formation of [TiO(C₅H₇O₂)₂(H₂O)] from [Ti(C₅H₇O₂)(OH)₃(H₂O)] and C₅H₈O₂ in aqueous solution with release of 2 H₂O, ligand, in any protonation state: acetylacetonate | LC-ωPBE-D3(BJ)/SMD//B3LYP-D4 with no outer waters (remark: not checked against measurements, and ωB97M-V/SMD's mean absolute error on binding constants is 9.3 log units) | log K_eq at 25 °C 3.2
[Hf(OH)₆]2- + C₉H₇NO = [Hf(C₉H₆NO)(OH)₅]2- + H₂O (aqueous), ligand, in any protonation state: 8-hydroxyquinolinate | PBE0-D3(BJ)/SMD//B3LYP-D4 with 12 explicit outer waters (remark: not checked against measurements, and ωB97M-V/SMD's mean absolute error on binding constants is 2.5 log units; a structure keeps a stray imaginary mode) | log K_eq at 25 °C 6.6
aqueous equilibrium [Zr(OH)4(H2O)2] + H3P2O7⁻ + H⁺ ⇌ [Zr(P2O7)(H2O)6], ligand, in any protonation state: pyrophosphate | ωB97M-V/SMD//B3LYP-D4 with no outer waters and a literature proton hydration energy (remark: not checked against measurements, and ωB97M-V/SMD's mean absolute error on binding constants is 9.3 log units) | log K_eq at 25 °C 15.1 | Δ_rG⦵(25 °C) -86.2 kJ mol⁻¹
[Hf(OH)₆]2- + C₆H₆O₃ = [Hf(C₆H₅O₃)(OH)₅]2- + H₂O (aqueous), ligand, in any protonation state: maltolate | PBE0-D3(BJ)/SMD//B3LYP-D4 with no outer waters (remark: not checked against measurements, and ωB97M-V/SMD's mean absolute error on binding constants is 9.3 log units) | log K_eq at 25 °C 4.3
the aqueous equilibrium [Ge(C6H4O2)(OH)4]²⁻ + C6H6O2 ⇌ [Ge(C6H4O2)2(OH)2]²⁻ + 2 H2O, ligand, in any protonation state: catecholate | ωB97M-V/SMD//B3LYP-D4 with no outer waters (remark: not checked against measurements, and ωB97M-V/SMD's mean absolute error on binding constants is 9.3 log units) | log K_eq at 25 °C 10.7 | Δ_rG⦵(25 °C) -61.3 kJ mol⁻¹
the aqueous equilibrium [Zr(OH)2(H2O)6]²⁺ + C6H6O3 ⇌ [Zr(C6H5O3)(OH)(H2O)4]²⁺ + 3 H2O, ligand, in any protonation state: maltolate | r²SCAN-D4/SMD//B3LYP-D4 with no outer waters (remark: not checked against measurements, and ωB97M-V/SMD's mean absolute error on binding constants is 9.3 log units) | log K_eq at 25 °C 11.1
ligand-exchange equilibrium [Hf(OH)₂(H₂O)₆]²⁺ + C₂H₄O₃ ⇌ [Hf(C₂H₂O₃)(H₂O)₆]²⁺ + 2 H₂O in water, ligand, in any protonation state: glycolate | PBE0-D3(BJ)/SMD//B3LYP-D4 with no outer waters (remark: not checked against measurements, and ωB97M-V/SMD's mean absolute error on binding constants is 9.3 log units) | log K_eq at 25 °C 6.7
solution-phase reaction [TeO(OH)₅]⁻ + C₄H₆O₆ ⇌ [Te(C₄H₃O₆)(OH)₄]⁻ + 2 H₂O in water, ligand, in any protonation state: L-tartrate | r²SCAN-D4/SMD//B3LYP-D4 with no outer waters (remark: not checked against measurements, and ωB97M-V/SMD's mean absolute error on binding constants is 9.3 log units) | log K_eq at 25 °C 10.3
aqueous 1:1 reaction between [Hf(OH)₆]²⁻ and neutral C₄H₆O₅ yielding [Hf(C₄H₃O₅)(OH)₃]²⁻ with loss of 3 H₂O, ligand, in any protonation state: L-malate | PBE0-D3(BJ)/SMD//B3LYP-D4 with no outer waters (remark: not checked against measurements, and ωB97M-V/SMD's mean absolute error on binding constants is 9.3 log units) | log K_eq at 25 °C 25.9
ligand-exchange equilibrium [TaO(C₃H₂O₄)(OH)₂(H₂O)]⁻ + C₃H₄O₄ ⇌ [Ta(C₃H₂O₄)(C₃H₃O₄)(OH)₃]⁻ + H₂O in water, ligand, in any protonation state: malonate | PBE0-D3(BJ)/SMD//B3LYP-D4 with 12 explicit outer waters (remark: not checked against measurements, and ωB97M-V/SMD's mean absolute error on binding constants is 2.5 log units) | log K_eq at 25 °C 2.7
aqueous 1:1 reaction between [Ge(OH)₆]²⁻ and neutral C₂H₅NO₂ yielding [Ge(C₂H₃NO₂)(OH)₄]²⁻ with loss of 2 H₂O, ligand, in any protonation state: acetohydroxamate | ωB97M-V/C-PCM//B3LYP-D4 with no outer waters (remark: not checked against measurements, and ωB97M-V/SMD's mean absolute error on binding constants is 9.3 log units) | log K_eq at 25 °C 10.6
formation of [As(C₂H₄NO₂)₂(OH)] and H₂O from [As(C₂H₄NO₂)(OH)₂] and C₂H₅NO₂ in aqueous solution, ligand, in any protonation state: glycinate | r²SCAN-D4/SMD//B3LYP-D4 with 12 explicit outer waters (remark: not checked against measurements, and ωB97M-V/SMD's mean absolute error on binding constants is 2.5 log units; a species may have a lower form) | log K_eq at 25 °C -7.7
[WO₄]²⁻(aq) + C₆H₆O(aq) ⇌ [WO₃(C₆H₅O)(OH)]²⁻(aq), ligand, in any protonation state: phenolate | ωB97M-V/SMD//B3LYP-D4 with 12 explicit outer waters plus a DLPNO-CCSD(T) correction found without them (remark: not checked against measurements, and ωB97M-V/SMD's mean absolute error on binding constants is 2.5 log units) | log K_eq at 25 °C -3.0
formation of [Mo(C₂O₄)(OH)₂(H₂O)₂] from [Mo(OH)₄(H₂O)₂] and C₂H₂O₄ in aqueous solution with release of 2 H₂O, ligand, in any protonation state: oxalate | PBE0-D3(BJ)/SMD//B3LYP-D4 with 12 explicit outer waters (remark: not checked against measurements, and ωB97M-V/SMD's mean absolute error on binding constants is 2.5 log units) | log K_eq at 25 °C 13.0
ligand-exchange equilibrium [MoO₂(C₃H₂O₄)(OH)(H₂O)]⁻ + C₃H₄O₄ ⇌ [MoO₂(C₃H₂O₄)(C₃H₃O₄)(H₂O)]⁻ + H₂O in water, ligand, in any protonation state: malonate | PBE0-D3(BJ)/SMD//B3LYP-D4 with 12 explicit outer waters (remark: not checked against measurements, and ωB97M-V/SMD's mean absolute error on binding constants is 2.5 log units) | log K_eq at 25 °C -2.2
[Ge(OH)₆]2- + C₆H₆O₃ = [Ge(C₆H₅O₃)(OH)₅]2- + H₂O (aqueous), ligand, in any protonation state: maltolate | LC-ωPBE-D3(BJ)/SMD//B3LYP-D4 with no outer waters (remark: not checked against measurements, and ωB97M-V/SMD's mean absolute error on binding constants is 9.3 log units) | log K_eq at 25 °C 1.4
solution-phase reaction [Ge(OH)₅]⁻ + C₄H₆O₅ ⇌ [Ge(C₄H₄O₅)(OH)₃]⁻ + 2 H₂O in water, ligand, in any protonation state: L-malate | r²SCAN-D4/SMD//B3LYP-D4 with no outer waters (remark: not checked against measurements, and ωB97M-V/SMD's mean absolute error on binding constants is 9.3 log units) | log K_eq at 25 °C 11.8
[Pt(OH)₄(H₂O)₂](aq) + NO₃⁻(aq) + H⁺(aq) ⇌ [Pt(NO₃)(OH)₃(H₂O)₂](aq) + H₂O, ligand, in any protonation state: nitrate | ωB97M-V/SMD//B3LYP-D4 with 12 explicit outer waters (remark: not checked against measurements, and ωB97M-V/SMD's mean absolute error on binding constants is 2.5 log units) | log K_eq at 25 °C 3.2 | Δ_rG⦵(25 °C) -18.5 kJ mol⁻¹
the aqueous equilibrium [Zr(OH)4(H2O)2] + C6H15NO3 ⇌ [Zr(C6H12NO3)(OH)(H2O)] + 4 H2O, ligand, in any protonation state: triethanolamine | ωB97M-V/SMD//B3LYP-D4 with 12 explicit outer waters (remark: not checked against measurements, and ωB97M-V/SMD's mean absolute error on binding constants is 2.5 log units) | log K_eq at 25 °C 4.3 | Δ_rG⦵(25 °C) -24.4 kJ mol⁻¹
ligand-exchange equilibrium [Ge(OH)₅]⁻ + C₆H₆O ⇌ [Ge(C₆H₅O)(OH)₄]⁻ + H₂O in water, ligand, in any protonation state: phenolate | ωB97M-V/SMD//B3LYP-D4 with 12 explicit outer waters plus a DLPNO-CCSD(T) correction found without them (remark: not checked against measurements, and ωB97M-V/SMD's mean absolute error on binding constants is 2.5 log units) | log K_eq at 25 °C 1.2
the aqueous equilibrium [Zr(C2H5NO2)(OH)2(H2O)4]²⁺ + C2H5NO2 ⇌ [Zr(C2H4NO2)(C2H5NO2)(OH)(H2O)3]²⁺ + 2 H2O, ligand, in any protonation state: glycinate | PBE0-D3(BJ)/SMD//B3LYP-D4 with no outer waters (remark: not checked against measurements, and ωB97M-V/SMD's mean absolute error on binding constants is 9.3 log units) | log K_eq at 25 °C 6.8
ligand-exchange equilibrium [VO₂(OH)₂]⁻ + C₆H₈O₇ ⇌ [VO(C₆H₅O₇)(OH)(H₂O)]⁻ + H₂O in water, ligand, in any protonation state: citrate | PBE0-D3(BJ)/SMD//B3LYP-D4 with no outer waters (remark: not checked against measurements, and ωB97M-V/SMD's mean absolute error on binding constants is 9.3 log units) | log K_eq at 25 °C 3.7
formation of [WO(C₇H₄O₃)(OH)₂(H₂O)] from [WO₂(OH)₂(H₂O)₂] and C₇H₆O₃ in aqueous solution with release of 2 H₂O, ligand, in any protonation state: salicylate | PBE0-D3(BJ)/SMD//B3LYP-D4 with no outer waters (remark: not checked against measurements, and ωB97M-V/SMD's mean absolute error on binding constants is 9.3 log units) | log K_eq at 25 °C 1.2
formation of [Zr(C₅H₈NO₂)(OH)₃(H₂O)] from [Zr(OH)₄(H₂O)₂] and C₅H₉NO₂ in aqueous solution with release of 2 H₂O, ligand, in any protonation state: L-prolinate | ωB97M-V/SMD//B3LYP-D4 with 12 explicit outer waters (remark: not checked against measurements, and ωB97M-V/SMD's mean absolute error on binding constants is 2.5 log units) | log K_eq at 25 °C 1.0 | Δ_rG⦵(25 °C) -5.7 kJ mol⁻¹